r2SCAN + one-dimensional multiphonon theory with HSE06 coupling predicts that an Au_Zn center in zincblende zinc sulfide (net spin 2 μB at charge +1 and 1 μB at charge 0) (remark: such values missed their lab check badly, and real capture can be far faster) has a hole trapping cross-section at room temperature, direct multiphonon mechanism, trap charge 0 before capture of 3.2e-14 cm².
HSE06 + one-dimensional multiphonon theory predicts that Zn on Si's site next to interstitial Co in diamond cubic Si in Fd-3m (net spin 0 μB at charge +1 and 1 μB at charge 0) (remark: may be a broken-symmetry spin state; the spin is unsure; the carrier changes its orbital on the way; such values missed their lab check badly, and real capture can be far faster) has a hole trapping cross-section at room temperature, direct multiphonon mechanism, trap charge 0 before capture of 2.3e-14 cm², a hole trapping cross-section at 150 K, direct multiphonon mechanism, trap charge 0 before capture of 4.2e-14 cm², a hole trapping cross-section at 450 K, direct multiphonon mechanism, trap charge 0 before capture of 1.5e-14 cm², a nonradiative hole capture coefficient at room temperature, direct multiphonon emission, for a centre initially in charge state 0 of 3.5e-07 cm³/s and an E_a of the hole-capture cross-section σ_p(T) around 300 K (initial charge state q = 0) of -0.02 eV.
HSE06 + one-dimensional multiphonon theory predicts that the O_i-O_i complex in β-silicon nitride in P63/m (net spin 0 μB at charge 0 and 1 μB at charge -1, in a metastable form at charge 0) (remark: from an extrapolated curve; near or past the s-wave limit, so it only shows fast capture; such values missed their lab check badly, and real capture can be far faster) has a hole trapping cross-section at room temperature, direct multiphonon mechanism, trap charge -1 before capture of 1.8e-14 cm², a hole trapping cross-section at 150 K, direct multiphonon mechanism, trap charge -1 before capture of 3e-14 cm², a hole trapping cross-section at 450 K, direct multiphonon mechanism, trap charge -1 before capture of 1.4e-14 cm², a nonradiative hole capture coefficient at room temperature, direct multiphonon emission, for a centre initially in charge state -1 of 2e-07 cm³/s and an E_a of the hole-capture cross-section σ_p(T) around 300 K (initial charge state q = -1) of -0.02 eV.
DD-r2SCAN + one-dimensional multiphonon theory with HSE06 coupling gives the Va_Si-F_i complex in 4H-silicon carbide (on the hexagonal site of Si, net spin 0 μB at charge +1 and 1 μB at charge 0) (remark: the same atoms are lower as another defect; the spin is unsure; such values missed their lab check badly, and real capture can be far faster) a hole trapping cross-section at room temperature, direct multiphonon mechanism, trap charge 0 before capture of 2.3e-14 cm².
r2SCAN + one-dimensional multiphonon theory with HSE06 coupling predicts that a Zn_Ti center in anatase (titanium dioxide) (net spin 1 μB at charge +1 and 0 μB at charge 0) (remark: the same atoms are lower as another defect; the host also self-traps holes; from an extrapolated curve; such values missed their lab check badly, and real capture can be far faster) has a hole trapping cross-section at room temperature, direct multiphonon mechanism, trap charge 0 before capture of 5.9e-17 cm².
HISS + one-dimensional multiphonon theory with HSE06 coupling gives the Fe_Ga-N_i complex in wurtzite gallium nitride (net spin 4 μB at charge +2 and 3 μB at charge +1) (remark: may be a broken-symmetry spin state; other routes probably dominate; such values missed their lab check badly, and real capture can be far faster) a hole trapping cross-section at room temperature, direct multiphonon mechanism, trap charge +1 before capture of 9.2e-20 cm².
HSE06 + one-dimensional multiphonon theory predicts that a N_i center in ZB gallium arsenide (net spin 1 μB at charge 0 and 0 μB at charge -1) (remark: such values missed their lab check badly, and real capture can be far faster) has an electron capture cross-section σ_n at room temperature via direct multiphonon emission, defect charge q = 0 before capture of 2.6e-15 cm², an electron capture cross-section σ_n at 150 K via direct multiphonon emission, defect charge q = 0 before capture of 5e-15 cm², an electron capture cross-section σ_n at 450 K via direct multiphonon emission, defect charge q = 0 before capture of 1.8e-15 cm², a direct multiphonon rate coefficient for electron capture at room temperature into the defect with initial charge q = 0 of 1.2e-07 cm³/s and an E_σ for electron capture near 300 K, initial charge state q = 0 of -0.02 eV.
r2SCAN + one-dimensional multiphonon theory with HSE06 coupling predicts that a Rh_In center in ZB indium phosphide (net spin 0 μB at charge +2 and 1 μB at charge +1) (remark: such values missed their lab check badly, and real capture can be far faster) has a hole trapping cross-section at room temperature, direct multiphonon mechanism, trap charge +1 before capture of 8.6e-16 cm².
HSE06 + one-dimensional multiphonon theory predicts that an O_i center in cubic yttrium oxide (net spin 1 μB at charge +1 and 0 μB at charge 0) (remark: the host also self-traps holes; from an extrapolated curve; such values missed their lab check badly, and real capture can be far faster) has a hole trapping cross-section at room temperature, direct multiphonon mechanism, trap charge 0 before capture of 1.3e-15 cm², a hole trapping cross-section at 150 K, direct multiphonon mechanism, trap charge 0 before capture of 8.6e-16 cm², a hole trapping cross-section at 450 K, direct multiphonon mechanism, trap charge 0 before capture of 1.6e-15 cm², a nonradiative hole capture coefficient at room temperature, direct multiphonon emission, for a centre initially in charge state 0 of 9.1e-09 cm³/s and an E_a of the hole-capture cross-section σ_p(T) around 300 K (initial charge state q = 0) of 0.02 eV.
DD-r2SCAN + one-dimensional multiphonon theory with HSE06 coupling gives an Ir_In center in cubic indium oxide (on the In site with 6 O neighbours at a mean 2.18 Å, net spin 2 μB at charge +2 and 1 μB at charge +1) (remark: the host also self-traps holes; from an extrapolated curve; the repulsion is overstated; depends on where the coupling is taken; such values missed their lab check badly, and real capture can be far faster) a hole trapping cross-section at room temperature, direct multiphonon mechanism, trap charge +1 before capture of 4.9e-23 cm².
r2SCAN + one-dimensional multiphonon theory with HSE06 coupling predicts that the Ag_Zn-Va_O complex in wurtzite zinc oxide in P63mc (net spin 0 μB at charge +1 and 1 μB at charge 0) (remark: one charge is never the lowest (negative U); near or past the s-wave limit, so it only shows fast capture; such values missed their lab check badly, and real capture can be far faster) has an electron capture cross-section σ_n at room temperature via direct multiphonon emission, defect charge q = +1 before capture of 1.1e-12 cm².
DD-r2SCAN + one-dimensional multiphonon theory with HSE06 coupling gives the C_O-Li_i complex in α-quartz silica (net spin 2 μB at charge +1 and 1 μB at charge 0, in a metastable form at charge +1) (remark: the pair isn't bound at some charges; depends on where the coupling is taken; such values missed their lab check badly, and real capture can be far faster) a hole trapping cross-section at room temperature, direct multiphonon mechanism, trap charge 0 before capture of 1.5e-20 cm².
DD-r2SCAN + one-dimensional multiphonon theory with HSE06 coupling predicts that the N_O-N_O complex in monoclinic hafnium oxide (on the O site with 4 Hf neighbours at a mean 2.20 Å and the O site with 4 Hf neighbours at a mean 2.20 Å, net spin 0 μB at charge 0 and 1 μB at charge -1, in a metastable form at charge 0) (remark: one charge is never the lowest (negative U); a lower electronic state was found; the carrier changes its orbital on the way; the host also self-traps holes; other routes probably dominate; such values missed their lab check badly, and real capture can be far faster) has a hole trapping cross-section at room temperature, direct multiphonon mechanism, trap charge -1 before capture of 2.4e-20 cm².
DD-r2SCAN + one-dimensional multiphonon theory with HSE06 coupling gives a Ta_Ga center in β-gallium oxide (on the Ga site with 6 O neighbours at a mean 2.00 Å, net spin 0 μB at charge +2 and 1 μB at charge +1) (remark: other routes probably dominate; near or past the s-wave limit, so it only shows fast capture; such values missed their lab check badly, and real capture can be far faster) an electron capture cross-section σ_n at room temperature via direct multiphonon emission, defect charge q = +2 before capture of 7.2e-13 cm².
HSE06 + one-dimensional multiphonon theory gives the W_Hf-H_i complex in ordered Hf0.5Zr0.5O2 in Pc (net spin 0 μB at charge +3 and 1 μB at charge +2) (remark: the pair isn't bound at some charges; other routes probably dominate; such values missed their lab check badly, and real capture can be far faster) an electron capture cross-section σ_n at room temperature via direct multiphonon emission, defect charge q = +3 before capture of 5.1e-22 cm², an electron capture cross-section σ_n at 150 K via direct multiphonon emission, defect charge q = +3 before capture of 1.3e-22 cm², an electron capture cross-section σ_n at 450 K via direct multiphonon emission, defect charge q = +3 before capture of 3.5e-21 cm², a direct multiphonon rate coefficient for electron capture at room temperature into the defect with initial charge q = +3 of 4.4e-15 cm³/s and an E_σ for electron capture near 300 K, initial charge state q = +3 of 0.10 eV.
DD-r2SCAN + one-dimensional multiphonon theory with HSE06 coupling predicts that a Cr_Si center in sinoite (disilicon dinitride oxide) (net spin 1 μB at charge +1 and 2 μB at charge 0) (remark: such values missed their lab check badly, and real capture can be far faster) has a hole trapping cross-section at room temperature, direct multiphonon mechanism, trap charge 0 before capture of 1.1e-16 cm².
HSE06 + one-dimensional multiphonon theory predicts that a Ni_La center in hexagonal lanthanum oxide (net spin 6 μB at charge +3 and 5 μB at charge +2) (remark: the same atoms are lower as another defect; the spin is unsure; the host also self-traps holes; from an extrapolated curve; such values missed their lab check badly, and real capture can be far faster) has a hole trapping cross-section at room temperature, direct multiphonon mechanism, trap charge +2 before capture of 2.5e-19 cm², a hole trapping cross-section at 150 K, direct multiphonon mechanism, trap charge +2 before capture of 1.3e-20 cm², a hole trapping cross-section at 450 K, direct multiphonon mechanism, trap charge +2 before capture of 9.9e-19 cm², a nonradiative hole capture coefficient at room temperature, direct multiphonon emission, for a centre initially in charge state +2 of 2e-12 cm³/s and an E_a of the hole-capture cross-section σ_p(T) around 300 K (initial charge state q = +2) of 0.10 eV.
DD-r2SCAN + one-dimensional multiphonon theory with HSE06 coupling predicts that the Al_Zn-Va_Zn complex in monoclinic InGaZnO4 (IGZO) in P2/m (with its cations ordered, net spin 1 μB at charge +2 and 0 μB at charge +1) (remark: one charge is never the lowest (negative U); from an extrapolated curve; such values missed their lab check badly, and real capture can be far faster) has a hole trapping cross-section at room temperature, direct multiphonon mechanism, trap charge +1 before capture of 2e-18 cm².
r2SCAN + one-dimensional multiphonon theory with HSE06 coupling predicts that Cd on Ge's site in rutile GeO2 in P42/mnm (net spin 1 μB at charge -1 and 0 μB at charge -2) (remark: from an extrapolated curve; other routes probably dominate; such values missed their lab check badly, and real capture can be far faster) has a hole trapping cross-section at room temperature, direct multiphonon mechanism, trap charge -2 before capture of 4.3e-20 cm².
HISS + one-dimensional multiphonon theory with HSE06 coupling predicts that a P_Si center in tetragonal ZrSiO4 (zirconium silicate) in I41/amd (net spin 0 μB at charge +1 and 1 μB at charge 0) (remark: one charge is never the lowest (negative U); the carrier changes its orbital on the way; from an extrapolated curve; near or past the s-wave limit, so it only shows fast capture; such values missed their lab check badly, and real capture can be far faster) has an electron capture cross-section σ_n at room temperature via direct multiphonon emission, defect charge q = +1 before capture of 3.5e-13 cm².
HSE06 + one-dimensional multiphonon theory predicts that a Pb_Zn center in sphalerite zinc selenide (net spin 0 μB at charge +2 and 1 μB at charge +1) (remark: other routes probably dominate; such values missed their lab check badly, and real capture can be far faster) has a hole trapping cross-section at room temperature, direct multiphonon mechanism, trap charge +1 before capture of 1.4e-20 cm², a hole trapping cross-section at 150 K, direct multiphonon mechanism, trap charge +1 before capture of 4.6e-21 cm², a hole trapping cross-section at 450 K, direct multiphonon mechanism, trap charge +1 before capture of 2e-20 cm², a nonradiative hole capture coefficient at room temperature, direct multiphonon emission, for a centre initially in charge state +1 of 1.7e-13 cm³/s and an E_a of the hole-capture cross-section σ_p(T) around 300 K (initial charge state q = +1) of 0.03 eV.
HSE06 + one-dimensional multiphonon theory gives the Si_Al-Va_N complex in wurtzite aluminum nitride in P63mc (net spin 1 μB at charge +1 and 0 μB at charge 0) (remark: other routes probably dominate; depends on where the coupling is taken; such values missed their lab check badly, and real capture can be far faster) an electron capture cross-section σ_n at room temperature via direct multiphonon emission, defect charge q = +1 before capture of 6.3e-19 cm², an electron capture cross-section σ_n at 150 K via direct multiphonon emission, defect charge q = +1 before capture of 5.7e-19 cm², an electron capture cross-section σ_n at 450 K via direct multiphonon emission, defect charge q = +1 before capture of 1.1e-18 cm², a direct multiphonon rate coefficient for electron capture at room temperature into the defect with initial charge q = +1 of 1.3e-11 cm³/s and an E_σ for electron capture near 300 K, initial charge state q = +1 of 0.02 eV.
DD-r2SCAN + one-dimensional multiphonon theory with HSE06 coupling predicts that As on O's site in monoclinic ZrO2 in P21/c (on the O site with 4 Zr neighbours at a mean 2.21 Å, net spin 0 μB at charge +3 and 1 μB at charge +2, in a metastable form at charge +2) (remark: it has rearranged away from the named sites; one charge is never the lowest (negative U); from an extrapolated curve; near or past the s-wave limit, so it only shows fast capture; such values missed their lab check badly, and real capture can be far faster) has an electron capture cross-section σ_n at room temperature via direct multiphonon emission, defect charge q = +3 before capture of 3.4e-13 cm².
HISS + one-dimensional multiphonon theory with HSE06 coupling gives a Rh_Sn center in rutile tin dioxide in P42/mnm (net spin 2 μB at charge +1 and 1 μB at charge 0) (remark: other routes probably dominate; depends on where the coupling is taken; such values missed their lab check badly, and real capture can be far faster) a hole trapping cross-section at room temperature, direct multiphonon mechanism, trap charge 0 before capture of 1.3e-20 cm².
r2SCAN + one-dimensional multiphonon theory with HSE06 coupling predicts that Mg on Al's site next to interstitial H in alpha-Al2O3 in R-3c (net spin 0 μB at charge 0 and 1 μB at charge -1, in a metastable form at charge 0) (remark: one charge is never the lowest (negative U); one vibration describes it poorly; from an extrapolated curve; such values missed their lab check badly, and real capture can be far faster) has an electron capture cross-section σ_n at room temperature via direct multiphonon emission, defect charge q = 0 before capture of 5.3e-21 cm².
HISS + one-dimensional multiphonon theory with HSE06 coupling predicts that a Ga_i center in zincblende gallium phosphide in F-43m (net spin 1 μB at charge 0 and 0 μB at charge -1) (remark: one charge is never the lowest (negative U); the carrier changes its orbital on the way; such values missed their lab check badly, and real capture can be far faster) has an electron capture cross-section σ_n at room temperature via direct multiphonon emission, defect charge q = 0 before capture of 2.3e-15 cm².
r2SCAN + one-dimensional multiphonon theory with HSE06 coupling predicts that Ge on Mg's site in MgO in Fm-3m (net spin 1 μB at charge +1 and 0 μB at charge 0) (remark: one charge is never the lowest (negative U); from an extrapolated curve; other routes probably dominate; such values missed their lab check badly, and real capture can be far faster) has an electron capture cross-section σ_n at room temperature via direct multiphonon emission, defect charge q = +1 before capture of 7.6e-15 cm².